First-principles data

Q: What does rev-vdW-DF2 give for the reaction SiCl3* → SiCl2* + Cl* on Ni-terminated δ-Ni2Si(100) (axes b < a < c) precovered with 5.7 SiCl per nm² (1.05 nm² cell) (remark: this method missed its lab check on clean surfaces' barriers; the layer rearranges into a higher form than its reference, and a lower one may exist)?
A: The activation barrier from the adsorbed reactant is 0.10 eV, the reverse activation barrier from the separately adsorbed products is 0.55 eV and the energy of the transition state less that on the clean surface, both relative to the gas is 1.08 eV.

Q: What does r2SCAN meta-GGA give for an In atom (bonded to 5 O; to 6 O without the defect; 2.66 Å from the defect) at an O vacancy (charge +2; the missing O was bonded to 2 In and 2 Ga; nearest metals In at 2.2 Å, Ga at 2.3 Å, Ga at 2.4 Å, In at 2.7 Å and Ga at 3.3 Å) in amorphous InGaZnO4 (remark: such values missed their lab check, which had only other elements; a learned potential made the glass)?
A: The quadrupole coupling C_Q of ¹¹⁵In is -317 MHz and the field-gradient asymmetry η is 0.76.

Task: estimate the r²SCAN+rVV10 result for the reaction Zn-O + CH3OH → Zn-OCH3 + H-O of one molecule with one Zn-O bond in Zn2SiO4 (amorphous) (at one 2.05 Å bond picked for a low transition state and for a low product, with the attacked Zn bonded to 4 O, and the leaving O to 1 Si and 2 Zn at angles of 121° and 122° to the bond, with the molecule beside it, before it reacts) (remark: a learned potential made the glass; other bonds change too).
Answer: distance from the attacked Zn to the leaving O 1.97 Å, distance from the attacked Zn to the molecule's O 2.26 Å, distance from the molecule's O to the transferred H 0.98 Å and distance from the leaving O to the transferred H 3.14 Å

Q: What does TASK give for a-La2O3/a-HfO2 interface with a nearby oxygen vacancy (2.3 Å into the amorphous HfO2 from interface 1, at a site bonded to 3 Hf) (remark: one site in one model; the same calculation in HSE06 missed its lab check)?
A: The transition level above valence band of amorphous La2O3 (+1/0) is 3.13 eV.

Task: estimate the HSE06 hybrid DFT result for cation-codoped polar orthorhombic Hf0.5Zr0.5O2 containing Sc (6.25% of cation sites) and P (6.25% of cation sites) (stress-free, one quasi-random Hf14Zr14Sc2P2O64 cell, single domain, axis 1 the long one and 3 along the polarization as counted from fluorite) (remark: not checked against measurements; linear only in small strains).
Answer: elastic constant C44 78 GPa, elastic constant C55 53 GPa and elastic constant C66 84 GPa

Task: estimate the DD-r²SCAN result for a Sb_Hf center in HfZrO4 (HZO) (Pc, #7) (net spin 1 μB at charge -2 and 0 μB at charge -3, in a metastable form at charge -3) (remark: one charge is never the lowest (negative U); the same atoms are lower as another defect; such values missed their lab check).
Answer: vertical photoionization energy (electron release from charge -3) 2.19 eV

Q: What does r²SCAN+rVV10 give for the band of the skeletal bend at CH bonded to two C, Ir and Pt (mixed with the skeletal bend at CH bonded to two C and Pt; the lower in wavenumber of 2 such; one mode per cell) at the reacting site after the step Pt(MeCp)Me3 → C9H15Pt* + H* (Pt(MeCp)Me3 dissociates at a C-H bond of the ring's methyl) on bare Ir(111) surface (1.0 nm² cell) (remark: such values missed their lab check in r2SCAN+rVV10; the product may have lower forms)?
A: The harmonic wavenumber is 484 cm-1 and the harmonic wavenumber with D in place of H is 462 cm-1.

Q: What does PBEsol on r²SCAN+rVV10 geometries give for the short-circuited Mo(110)/Pca2_1-Hf0.5Zr0.5O2(001)/Mo(110) heterostructure (8 cation planes thick, ordered alloy, bcc Mo strained to fit the film, abrupt single-domain model, polarization counted from cubic fluorite, with Pt in place of the metal of the electrode's first plane at its top interface) (remark: not checked against measurements; an electrode reconstructed)?
A: The difference between the polarities in the two interfaces' mean electron barrier (polarized up minus down) is 0.63 eV and the energy difference between the polarities (polarized up minus down) is -1.19 J/m².

Q: What does HSE06 on r²SCAN geometries give for a Ga atom (bonded to 4 O; 3.92 Å from the defect) at an O vacancy holding one H (charge +1; as H on metal; the missing O was bonded to 3 Ga; nearest metals Ga at 1.8 Å, Ga at 2.0 Å, Ga at 2.5 Å, Ga at 3.4 Å and In at 3.6 Å) in a-InGaZnO (In:Ga:Zn = 1:4:1) (remark: such values missed their lab check; a learned potential made the glass)?
A: The quadrupole coupling C_Q of ⁷¹Ga is -18.5 MHz.

Task: estimate the PBEsol on r²SCAN geometries result for Ag-for-Mo substitution in amorphous Mo2C (mean over sites) (remark: not checked against measurements; a learned potential made the glass).
Answer: substitution energy (against bulk Ag and bulk Mo) 1.88 eV

Task: estimate the transition-state theory with Eckart tunneling on PW6B95-D3(BJ)//ωB97X-D3(BJ) result for the protonolysis reaction In(CH3)3(g) + PH3(g) → In(CH3)2(PH2)(g) + CH4(g) (remark: the same calculation in ωB97M-V missed its lab check on rates).
Answer: log10 of the rate constant in cm³ molecule⁻¹ s⁻¹ (100 °C, high-pressure limit) -28.6, log10 of the rate constant in cm³ molecule⁻¹ s⁻¹ (200 °C, high-pressure limit) -25.6, log10 of the rate constant in cm³ molecule⁻¹ s⁻¹ (300 °C, high-pressure limit) -23.5 and log10 of the rate constant in cm³ molecule⁻¹ s⁻¹ (400 °C, high-pressure limit) -22.0

Task: estimate the HSE06 hybrid DFT result for the N_O–Ti_Mg center in B1 magnesium oxide (in its lowest form at each charge) (remark: the supercell may bias an open shell's anisotropy; not checked against measurements).
Answer: slope of the formation energy with tensile biaxial strain in the (001) plane (charge 0, minimum over orientations) -77 meV/%, slope of the formation energy with tensile biaxial strain in the (001) plane (charge 0, maximum over orientations) -46 meV/%, slope of the formation energy with tensile strain under uniaxial stress along [110] (charge 0, minimum over orientations) -37 meV/% and slope of the formation energy with tensile strain under uniaxial stress along [110] (charge 0, maximum over orientations) -22 meV/%